Calculated properties

Ti2MnIn (P4/mmm, #123), Tl at the In position, 1 in 8 by r2SCAN -> DOS within ~0.4 eV of EF 0.532 states/eV per atom
Nb3Se4 (0001) (P63/m, #176), 5.1 Å film by r2SCAN -> mean NN distance 2.549 Å, geometric slab thickness excluding atomic radii 4.042 Å, shortest nearest-neighbor distance 2.506 Å
FePd2Ni5 (I4/mmm), (100) surface, 3.6 Å film by r2SCAN -> DOS within ~0.2 eV of EF 1.190 states/eV per atom, spin polarisation near the Fermi level -64.18 %, largest single-site spin moment (m_max) 3.301 μ_B
Ti3Fe3AsP2 (P-62m, #189) by HSE06 (remark: doubtful: it includes the strain energy of another functional's geometry) -> formation energy referenced to the P-62m phases of TiFeP and TiFeAs 5.524 meV/atom
Ga4B2As3Sb3 (P3m1, #156), Sn at the Ga position (site 2 of 4), 8.33% Sn by r2SCAN -> theoretical E_LUMO − E_HOMO 0.000 eV
C15 ZrFe2 (Fd-3m, #227), neutral Fe vacancy, 24-atom cell by r2SCAN -> DOS within ~0.4 eV of EF 0.689 states/eV per atom, spin polarisation near the Fermi level -16.15 %, net spin magnetic moment per cell 24.84 μ_B, largest single-site spin moment (m_max) 2.458 μ_B
Sc3Pd2In3 (P-62m, #189) by PET-MAD-S 1.6 (machine-learned potential) -> stiffness matrix element C44 59.05 GPa, Poisson's ratio (Voigt–Reuss–Hill average) 0.238, longitudinal sound velocity vl (polycrystalline) 4.512 km/s, polycrystalline transverse sound velocity 2.647 km/s, Debye temperature ΘD from the average sound velocity 320.6 K
KHfO3 (C2/m, #12) by MACE-MPA-0+D3(BJ) (machine-learned potential) -> modulus of rigidity (Hill average) 45.51 GPa, VRH-averaged elastic modulus E 118.6 GPa, Poisson's ratio (Voigt–Reuss–Hill average) 0.303, longitudinal sound velocity vl (polycrystalline) 5.110 km/s, polycrystalline transverse sound velocity 2.718 km/s, Debye temperature ΘD from the average sound velocity 372.4 K
Na2TiF6 (P-31m) by HSE06 -> theoretical width of the largest electronic gap close to EF 7.190 eV, theoretical E_LUMO − E_HOMO 7.190 eV
Si3C2 (Imm2, #44) by r2SCAN -> DOS within ~0.4 eV of EF 0.080 states/eV per atom
Cs2LiDyBr6 (P4/mmm, #123) by SOGGA11 -> largest single-site spin moment (m_max) 4.727 μ_B
AlB2As3 (100) (I-4m2, #119), 3.5 Å film by r2SCAN -> γ_surf 0.68 J m⁻²
Zr3AgZn2 (P4/mmm), Nb substituting for Zr (13-fold site), 1 in 12 by r2SCAN -> DOS within ~0.4 eV of EF 0.838 states/eV per atom
V3Ru3Ga2 (R3m), (11-20) surface, 10.5 Å film by r2SCAN -> DOS within ~0.2 eV of EF 0.756 states/eV per atom
Ta2CSi (P63/mmc, #194), neutral C-on-Si antisite defect, 32-atom cell, from the pure elements by MACE-MPA-0 (machine-learned potential) -> energy of formation 2.26 eV
InSnAu4Sb2Bi4 (Pm, #6) by PBEsol -> formation energy from the elements -0.06 eV per atom
TaNb2C3 (P4/nmm), (100) surface, 6.3 Å film by PET-OMAD-S (machine-learned potential) -> γ_surf 3.32 J m⁻²
FeRh2Co (I-4m2, #119), neutral Rh vacancy (site 2 of 2), 32-atom cell, from the pure elements by PBEsol -> energy of formation 2.14 eV
Ga4Se3S (P-6m2), neutral Ga-on-Se antisite (site 3 of 3), 48-atom cell by HSE06+D3(BJ) (remark: doubtful: a missing or small moment may come from starting with too little spin, or none) -> theoretical width of the largest electronic gap close to EF 1.044 eV, net spin magnetic moment per cell 0.000 μ_B, largest single-site spin moment (m_max) 0.000 μ_B
silicon(IV) selenide (P21/c, #14), Cr at the Si position (site 1 of 2), 1 in 8 by r2SCAN+D3(BJ) -> net spin magnetic moment per cell 2 μ_B, largest single-site spin moment (m_max) 2.292 μ_B
Zn3Al (110) (P4/mmm, #123), 9.8 Å film by r2SCAN+D3(BJ) (remark: doubtful) -> work function φ 4.58 eV
Fe9Pt2Ni (P4/mmm), neutral Fe vacancy (site 1 of 4), 48-atom cell by PBEsol -> average outward breathing displacement of the defect's nearest neighbours -0.055 Å, largest displacement magnitude among host-lattice atoms 0.158 Å
Sc2Ti2Ni8AlGa3 (Cm) by r2SCAN -> mass density 6.771 g/cm3, mean NN distance 2.455 Å, cell parameter a 17.14 Å, lattice constant b 4.013 Å, lattice parameter c 6.954 Å, conventional unit cell angle β 113.9 deg
D019 Ni3In, Co at the Ni position, 1 in 18 by HSE06 (remark: doubtful: it includes the strain energy of another functional's geometry) -> energy of substitution 0.18 eV
NaHgSe (C2/m), (010) surface, 5.4 Å film by LDA -> IP 5.15 eV
Hf6GaSb2 (P-62m, #189) by PET-MAD-S 1.6 (machine-learned potential) -> modulus of rigidity (Hill average) 52.83 GPa, VRH-averaged elastic modulus E 137.4 GPa, stiffness matrix element C11 191.5 GPa, stiffness matrix element C12 86.16 GPa, stiffness matrix element C13 86.03 GPa, stiffness matrix element C33 145.4 GPa
Ti3Nb3Ta2C6 (Pm) by r2SCAN -> average distance from Ti to its 5 nearest neighbors 2.179 Å, average distance from Nb to its 5 nearest neighbors 2.186 Å
InGa7As2Sb6 (P1, #1), neutral Ga vacancy (site 6 of 7), 32-atom cell by HSE06 -> theoretical width of the largest electronic gap close to EF 0.528 eV, theoretical E_LUMO − E_HOMO 0.000 eV
Cu4AuSn (C2, #5) by r2SCAN -> mean atomic volume 14.2 A^3/atom
Cs2NaIrCl6 (P-3m1, #164), O at the Cl position, 1 in 18 by PBEsol -> net spin magnetic moment per cell 1 μ_B, largest single-site spin moment (m_max) 0.428 μ_B
V2GaC (R3m), (11-20) surface, 8.7 Å film by r2SCAN -> work function φ 3.65 eV
IrPt2Al3 (Fmmm, #69) by OFR2 -> DOS within ~0.4 eV of EF 0.225 states/eV per atom